Simulation summary

Y2Ir6B (space group Fm-3m), +2% biaxial strain in the (001) plane by r2SCAN → density of states within about 0.2 eV of the Fermi energy 0.447 states/eV per atom, mean in-plane stress σ∥ (positive = tensile) 7.226 GPa
tetragonal Ni3 Ta2 (space group P4/nmm) by r2SCAN → density of states within about 0.2 eV of the Fermi energy 0.438 states/eV per atom
IrNiSi4 (space group R-3m), -0.8% uniaxial strain along [0001] by r2SCAN → density of states within about 0.2 eV of the Fermi energy 0.185 states/eV per atom
ErIrSi3 (space group I4mm), +0.8% uniaxial strain along [001] by MGGAC → density of states within about 0.2 eV of the Fermi energy 1.089 states/eV per atom, spin polarisation near the Fermi level -79.87 %, maximum site-projected spin moment 2.628 μ_B
trigonal Hg2 Mg1 Se3 (space group P-3m1) by PBEsol+D3(BJ) → density of states within about 0.2 eV of the Fermi energy 0.432 states/eV per atom
trigonal Co2 Ga2 Se5 (space group P-3m1), at 4.5 GPa by LDA (remark: doubtful) → density of states within about 0.2 eV of the Fermi energy 0.511 states/eV per atom
TaVSi2 (space group R-3m) by PBEsol → density of states within about 0.2 eV of the Fermi energy 0.787 states/eV per atom, Fermi-surface average of vF 3.595 10⁵ m/s
monoclinic ordered Sn2Ge0.5Si0.5C (space group Pm) by TM → density of states within about 0.2 eV of the Fermi energy 0.229 states/eV per atom
V2AlC MAX phase (space group P63/mmc), -2.4% biaxial strain in the (11-20) plane by PBEsol → density of states within about 0.2 eV of the Fermi energy 0.532 states/eV per atom, strain energy per atom 17.74 meV per atom, mean in-plane stress σ∥ (positive = tensile) -10.24 GPa
tetragonal B1 W2 (space group I4/mcm), at 6 GPa by PBEsol → density of states within about 0.2 eV of the Fermi energy 0.569 states/eV per atom
Ti2V2C3 (space group R3m), -1% biaxial strain in the (0001) plane by rev-vdW-DF2 → density of states within about 0.2 eV of the Fermi energy 0.490 states/eV per atom
tetragonal Hf8 Zn1 (space group I4/mmm), at 3 GPa by r2SCAN → density of states within about 0.2 eV of the Fermi energy 0.862 states/eV per atom
tetragonal Si1 Ta2 (space group I4/mcm), +2.4% uniaxial strain along [110], other dimensions held by r2SCAN+SOC → density of states within about 0.2 eV of the Fermi energy 0.418 states/eV per atom, strain energy per atom 11.47 meV per atom, stress along the uniaxial loading direction (positive for tension) 9.256 GPa
orthorhombic La2 Pd1 Rh2 Sn3 (space group Amm2) by MVS → density of states within about 0.2 eV of the Fermi energy 0.592 states/eV per atom
trigonal Ga2 Mg3 Pd4 (space group P-3m1), +1.2% biaxial strain in the (0001) plane by HSE06 → density of states within about 0.2 eV of the Fermi energy 0.294 states/eV per atom, mean in-plane stress σ∥ (positive = tensile) 2.492 GPa
hexagonal Ga1 Hf1 Ni1 (space group P-62m), -1.5% biaxial strain in the (0001) plane by PBEsol → density of states within about 0.2 eV of the Fermi energy 0.416 states/eV per atom, strain energy per atom 4.528 meV per atom, mean in-plane stress σ∥ (positive = tensile) -2.147 GPa